Formula & Symmetry & System & Functional & Remark & Result \\
\hline
alpha-quartz SiO$_{2}$ & - & Si-site Ge next to a Na interstitial defect, net spin 0 μB at charge +1 and 1 μB at charge 0, in a metastable form at charge 0 & r2SCAN & one charge is never the lowest (negative U); from an extrapolated curve; such values missed their lab check & reorganisation energy λ for q = 0, starting at the q = +1 equilibrium geometry 2.34 eV; S$_{HR}$ in charge state 0, from the geometry of charge state +1 72 \\
ZnGaInO$_{4}$ & P2/m & Zn-site Li next to O-site N, with its cations ordered, on the O site with 2 Ga + 2 Zn neighbours at a mean 2.03 Å, net spin 1 μB at charge +3 and 2 μB at charge +2, in a metastable form at charge +3 & HSE06 & it has rearranged away from the named sites; one charge is never the lowest (negative U); one charge would lose its carrier to a band; from an extrapolated curve; such values missed their lab check & reorganisation energy λ for q = +3, starting at the q = +2 equilibrium geometry 1.28 eV; S$_{HR}$ in charge state +3, from the geometry of charge state +2 39 \\
monoclinic HfO$_{2}$ & - & Hf-site Ba next to an O vacancy, on the O site with 3 Hf neighbours at a mean 2.08 Å, net spin 0 μB at charge 0 and 1 μB at charge -1 & r2SCAN & such values missed their lab check & reorganisation energy λ for q = 0, starting at the q = -1 equilibrium geometry 1.24 eV; S$_{HR}$ in charge state 0, from the geometry of charge state -1 49; effective mode energy in charge state 0, one-dimensional 0/-1 configuration coordinate 21 meV; effective mode energy in charge state -1, one-dimensional 0/-1 configuration coordinate 24 meV \\
wurtzite GaN & - & Ga-site Be next to Ga-site Mg, net spin 0 μB at charge 0 and 1 μB at charge -1 & DD-r2SCAN & one charge is never the lowest (negative U); the spin is unsure; such values missed their lab check & reorganisation energy λ for q = -1, starting at the q = 0 equilibrium geometry 3.50 eV \\
zinc-blende AlAs & F-43m & vacancy of Al, net spin 2 μB at charge -1 and 1 μB at charge -2 & DD-r2SCAN & the spin is unsure; such values missed their lab check & reorganisation energy λ for q = -1, starting at the q = -2 equilibrium geometry 0.28 eV; S$_{HR}$ in charge state -1, from the geometry of charge state -2 18; effective mode energy in charge state -1, one-dimensional -1/-2 configuration coordinate 15 meV; reorganisation energy λ for q = -2, starting at the q = -1 equilibrium geometry 0.31 eV; S$_{HR}$ in charge state -2, from the geometry of charge state -1 19; effective mode energy in charge state -2, one-dimensional -1/-2 configuration coordinate 15 meV \\
alpha-Al$_{2}$O$_{3}$ & R$\bar{3}$c & Pt interstitial defect, net spin 0 μB at charge +2 and 1 μB at charge +1 & r2SCAN & such values missed their lab check & reorganisation energy λ for q = +2, starting at the q = +1 equilibrium geometry 1.77 eV; S$_{HR}$ in charge state +2, from the geometry of charge state +1 69; effective mode energy in charge state +2, one-dimensional +2/+1 configuration coordinate 21 meV; reorganisation energy λ for q = +1, starting at the q = +2 equilibrium geometry 1.90 eV; S$_{HR}$ in charge state +1, from the geometry of charge state +2 71; effective mode energy in charge state +1, one-dimensional +2/+1 configuration coordinate 22 meV \\
wurtzite AlN & P63mc & Mg on Al's site next to a vacancy of Al, net spin 2 μB at charge +2 and 1 μB at charge +1, in a metastable form at charge +1 & r2SCAN & the same atoms are lower as another defect; one charge is never the lowest (negative U); such values missed their lab check & reorganisation energy λ for q = +2, starting at the q = +1 equilibrium geometry 0.63 eV; S$_{HR}$ in charge state +2, from the geometry of charge state +1 9.3; effective mode energy in charge state +2, one-dimensional +2/+1 configuration coordinate 57 meV; reorganisation energy λ for q = +1, starting at the q = +2 equilibrium geometry 0.65 eV; S$_{HR}$ in charge state +1, from the geometry of charge state +2 9.6; effective mode energy in charge state +1, one-dimensional +2/+1 configuration coordinate 57 meV \\
diamond cubic Si & Fd-3m & As on Si's site next to interstitial Cl, net spin 1 μB at charge +1 and 0 μB at charge 0, in a metastable form at charge 0 & HSE06 & one charge is never the lowest (negative U); such values missed their lab check & reorganisation energy λ for q = +1, starting at the q = 0 equilibrium geometry 0.29 eV; reorganisation energy λ for q = 0, starting at the q = +1 equilibrium geometry 0.22 eV \\
diamond (C) & - & substitutional S, net spin 1 μB at charge +1 and 0 μB at charge 0 & HSE06 & such values missed their lab check & reorganisation energy λ for q = +1, starting at the q = 0 equilibrium geometry 0.56 eV; S$_{HR}$ in charge state +1, from the geometry of charge state 0 10; effective mode energy in charge state +1, one-dimensional +1/0 configuration coordinate 55 meV; reorganisation energy λ for q = 0, starting at the q = +1 equilibrium geometry 0.56 eV; S$_{HR}$ in charge state 0, from the geometry of charge state +1 8.5; effective mode energy in charge state 0, one-dimensional +1/0 configuration coordinate 66 meV \\
bixbyite In2O3 & Ia-3 & vacancy of In next to a vacancy of O, on the In site with 6 O neighbours at a mean 2.19 Å, net spin 1 μB at charge +2 and 0 μB at charge +1 & HISS & one charge is never the lowest (negative U); such values missed their lab check & reorganisation energy λ for q = +2, starting at the q = +1 equilibrium geometry 1.60 eV; S$_{HR}$ in charge state +2, from the geometry of charge state +1 45; effective mode energy in charge state +2, one-dimensional +2/+1 configuration coordinate 33 meV; reorganisation energy λ for q = +1, starting at the q = +2 equilibrium geometry 1.61 eV; S$_{HR}$ in charge state +1, from the geometry of charge state +2 47; effective mode energy in charge state +1, one-dimensional +2/+1 configuration coordinate 32 meV \\
Si2N2O & Cmc21 & Fe on Si's site, net spin 5 μB at charge -1 and 4 μB at charge -2 & r2SCAN & such values missed their lab check & reorganisation energy λ for q = -1, starting at the q = -2 equilibrium geometry 0.73 eV; S$_{HR}$ in charge state -1, from the geometry of charge state -2 13; effective mode energy in charge state -1, one-dimensional -1/-2 configuration coordinate 45 meV; reorganisation energy λ for q = -2, starting at the q = -1 equilibrium geometry 0.70 eV; S$_{HR}$ in charge state -2, from the geometry of charge state -1 12; effective mode energy in charge state -2, one-dimensional -1/-2 configuration coordinate 43 meV \\
ordered Hf$_{0.5}$Zr$_{0.5}$O$_{2}$ & Pc & Hf-site Ga next to an O vacancy, on the O site with 2 Hf + 1 Zr neighbours at a mean 2.11 Å, net spin 1 μB at charge +2 and 0 μB at charge +1 & HISS & such values missed their lab check & reorganisation energy λ for q = +2, starting at the q = +1 equilibrium geometry 1.48 eV; S$_{HR}$ in charge state +2, from the geometry of charge state +1 45; effective mode energy in charge state +2, one-dimensional +2/+1 configuration coordinate 29 meV; reorganisation energy λ for q = +1, starting at the q = +2 equilibrium geometry 1.59 eV; S$_{HR}$ in charge state +1, from the geometry of charge state +2 45; effective mode energy in charge state +1, one-dimensional +2/+1 configuration coordinate 31 meV \\
zinc-blende InP & - & In-site Bi, net spin 1 μB at charge +1 and 0 μB at charge 0 & HSE06 & such values missed their lab check & reorganisation energy λ for q = +1, starting at the q = 0 equilibrium geometry 0.15 eV; S$_{HR}$ in charge state +1, from the geometry of charge state 0 6.2; effective mode energy in charge state +1, one-dimensional +1/0 configuration coordinate 22 meV; reorganisation energy λ for q = 0, starting at the q = +1 equilibrium geometry 0.16 eV; S$_{HR}$ in charge state 0, from the geometry of charge state +1 6.4; effective mode energy in charge state 0, one-dimensional +1/0 configuration coordinate 22 meV \\
rutile (TiO$_{2}$) & - & Ti vacancy, net spin 1 μB at charge -3 and 0 μB at charge -4 & r2SCAN & one charge is never the lowest (negative U); one charge would lose its carrier to a band; depends on the cell's size; from an extrapolated curve; such values missed their lab check & reorganisation energy λ for q = -3, starting at the q = -4 equilibrium geometry 0.89 eV; S$_{HR}$ in charge state -3, from the geometry of charge state -4 25 \\
hafnon (HfSiO$_{4}$) & - & Si-on-Hf antisite defect, net spin 0 μB at charge 0 and 1 μB at charge -1 & DD-r2SCAN & such values missed their lab check & reorganisation energy λ for q = 0, starting at the q = -1 equilibrium geometry 2.45 eV; S$_{HR}$ in charge state 0, from the geometry of charge state -1 52; effective mode energy in charge state 0, one-dimensional 0/-1 configuration coordinate 44 meV; reorganisation energy λ for q = -1, starting at the q = 0 equilibrium geometry 2.18 eV; S$_{HR}$ in charge state -1, from the geometry of charge state 0 85; effective mode energy in charge state -1, one-dimensional 0/-1 configuration coordinate 23 meV \\
monoclinic ZrO$_{2}$ & - & O-site As, on the O site with 4 Zr neighbours at a mean 2.21 Å, net spin 0 μB at charge +3 and 1 μB at charge +2, in a metastable form at charge +2 & HSE06 & it has rearranged away from the named sites; one charge is never the lowest (negative U); such values missed their lab check & reorganisation energy λ for q = +3, starting at the q = +2 equilibrium geometry 0.90 eV; S$_{HR}$ in charge state +3, from the geometry of charge state +2 19; effective mode energy in charge state +3, one-dimensional +3/+2 configuration coordinate 41 meV; effective mode energy in charge state +2, one-dimensional +3/+2 configuration coordinate 38 meV \\
beta-Si3N4 & P63/m & interstitial Ta, net spin 2 μB at charge +3 and 3 μB at charge +2 & r2SCAN & such values missed their lab check & reorganisation energy λ for q = +3, starting at the q = +2 equilibrium geometry 0.44 eV; S$_{HR}$ in charge state +3, from the geometry of charge state +2 4.9; effective mode energy in charge state +3, one-dimensional +3/+2 configuration coordinate 71 meV; reorganisation energy λ for q = +2, starting at the q = +3 equilibrium geometry 0.45 eV; S$_{HR}$ in charge state +2, from the geometry of charge state +3 4.9; effective mode energy in charge state +2, one-dimensional +3/+2 configuration coordinate 71 meV \\
4H-SiC & - & C-site N next to C-site O, on the hexagonal site of C and the quasi-cubic site of C, net spin 0 μB at charge +1 and 1 μB at charge 0, in a metastable form at charge +1 & DD-r2SCAN & one charge is never the lowest (negative U); from an extrapolated curve; such values missed their lab check & reorganisation energy λ for q = 0, starting at the q = +1 equilibrium geometry 0.96 eV; S$_{HR}$ in charge state 0, from the geometry of charge state +1 25 \\
zircon-type ZrSiO$_{4}$ & - & Zr-site La, net spin 2 μB at charge +1 and 1 μB at charge 0 & r2SCAN & less sure for a partly filled level; one charge would lose its carrier to a band; depends on the cell's size; such values missed their lab check & reorganisation energy λ for q = +1, starting at the q = 0 equilibrium geometry 0.31 eV; S$_{HR}$ in charge state +1, from the geometry of charge state 0 3.5; effective mode energy in charge state +1, one-dimensional +1/0 configuration coordinate 33 meV; reorganisation energy λ for q = 0, starting at the q = +1 equilibrium geometry 0.31 eV; S$_{HR}$ in charge state 0, from the geometry of charge state +1 3.6; effective mode energy in charge state 0, one-dimensional +1/0 configuration coordinate 37 meV \\